DFT results

At the GFN1-xTB (tight binding) level, Ag3CuCl4 (I-42m) (+3.6% biaxial strain in the (100) plane, other dimensions held) shows an energy relative to the unstrained cell of 18.21 meV/atom and a mean in-plane stress, positive in tension of 2.950 GPa.